cubic Nb3N4 (Pm-3m) was studied in DFT (r2SCAN), where its formation energy equals -1.1 eV atom⁻¹.
Within hybrid DFT (HSE06), monoclinic LiCs2AsO3 (P21/m) is found to have a calculated bandgap energy of 4.0 eV.
triclinic NbNOF6 (P-1) was studied in r²SCANh, where its calculated bandgap energy equals 4.6 eV.
Within DFT (r2SCAN), monoclinic Hf6Cs2O13 (C2/m) is found to have a G-modulus of 52 GPa and a Young's modulus of elasticity of 136 GPa.
Within r²SCAN+rVV10, monoclinic Sn2PbGeTe4 (Cm) is found to have a lattice contribution to the thermal conductivity at room temperature, maximized over direction (Boltzmann equation, r2SCAN functional) of 1.26 W/(m·K).
When CuO (C2/c) is measured, the thermal conductivity is 17.7 W/(m K) (ceramic, 311 K, bulk density 6.76 g/cm3) and the thermal conductivity is 17.65 W/(m K) (300 K). tetragonal CuO (copper(II) oxide) (P42/m) (temperature: 300) was studied in r²SCAN+U (remark: without scattering by spins), where its lattice thermal conductivity along the most conductive direction at room temperature (BTE, r2SCAN+U) equals 24.99 W/(m·K), its average κL at room temperature without isotope scattering (r2SCAN+U, phonon BTE) equals 25.08 W/(m·K), its κL along a at room temperature (BTE, r2SCAN+U) equals 24.99 W/(m·K), its lattice contribution to the thermal conductivity along b at room temperature (Peierls–Boltzmann equation, r2SCAN with a Hubbard U correction) equals 24.99 W/(m·K) and its c-axis lattice thermal conductivity at room temperature from the Boltzmann transport equation with r2SCAN+U equals 23.38 W/(m·K).
RbGaTe2 (C2/c) was studied in r²SCAN+rVV10, where its volume equals 37 Å³ per atom.
Within DFT-PBEsol, cubic RaPo (Pm-3m) is found to have a magnetic moment per atom of 0.0 μB per atom.
Within r²SCAN+U, orthorhombic LiNiCrP2O8 (Pmma) is found to have a volume of 10 Å³ per atom.
The (10-14) surface of Y2CS (P63/mmc) was studied in DFT (r2SCAN), where its valence band maximum below the vacuum level equals 2.6 eV.
hexagonal MoB2Te4 (P-6m2) was studied in r²SCAN+rVV10, where its volume equals 23 Å³ per atom.
Within DFT (r2SCAN), L12 Ir3Zr is found to have a mean interband contribution to Im ε between 800 and 2500 nm of 36.9, an average C_abs/V of a small sphere in water (λ = 700–1350 nm) of 4.8 μm² per μm³ and an average C_abs/V of a small sphere in water (λ = 400–700 nm) of 9.7 μm² per μm³.
Within DFT (r2SCAN), trigonal TaMg2ON2 (P-3m1) is found to have a calculated density of 7.53 g/cm³, a cohesion energy of 5.79 eV atom⁻¹ and a total density of states (TDOS) at EF of 0.161 per eV per atom.
Y2Ge3 (Immm) was studied in r²SCAN, from the optical spectrum, where its conduction-electron plasma energy equals 3.86 eV.
In the lab, B2O3 (amorphous) shows a thermal conductivity of 0.58 W/(m K) (300 K). beta-B2O3 (Cmc21) (temperature: 300) was studied in DFT (r2SCAN), where its lattice contribution to the thermal conductivity at room temperature, maximized over direction (Boltzmann equation, r2SCAN functional) equals 117.49 W/(m·K), its lattice contribution to the thermal conductivity at room temperature (directional average, single isotope per element, r2SCAN + BTE) equals 112.42 W/(m·K), its proportion of heat-carrying phonon scattering due to four-phonon interactions in an r2SCAN BTE calculation at room temperature equals 2.2 %, its phonon MFP at 50% of cumulative κL at room temperature from the Boltzmann transport equation with r2SCAN equals 163.9 nm, its a-axis lattice thermal conductivity at room temperature (r2SCAN, phonon BTE) equals 117.49 W/(m·K) and its b-axis lattice thermal conductivity at room temperature from the Boltzmann transport equation with r2SCAN equals 98.41 W/(m·K).
Within DFT (r2SCAN), the (201) orthorhombic ZnCuLuAs2 surface (Pnma) is found to have a surface formation energy of 0.7 J/m2.
V2LiO4 spinel was studied in SCAN, where its formation energy equals -2.6 eV atom⁻¹.
Within r²SCAN+rVV10, the (111) monoclinic LiGe2Br5 surface (Cm) is found to have a surface formation energy of 0.2 J/m2.
cubic In5F12 (Im-3) was studied in r²SCAN+rVV10, where its formation energy equals -2.6 eV atom⁻¹.
orthorhombic AgKS (Cmcm) was studied in r²SCANh, where its magnetic moment per atom equals 0.0 μB per atom.
the (01-14) trigonal VSc2C2 surface (P-3m1) was studied in DFT (r2SCAN), where its WF equals 3.6 eV.
NiRh2O4 (Imma) was studied in r²SCAN+U, where its magnetic moment per atom equals 0.0 μB per atom.
Within hybrid DFT (HSE06), monoclinic In2NiLi2O5 (C2/c) is found to have a calculated smallest direct band-gap energy Eg,dir of 3.19 eV.
tetragonal CdTl2SiTe4 (I-42m) (temperature: 600, bands: hse06, carriers: electrons, doping: 19) was studied in strained cells' stresses (r²SCAN+rVV10), where its P-wave modulus M as provided to AMSET equals 45 GPa.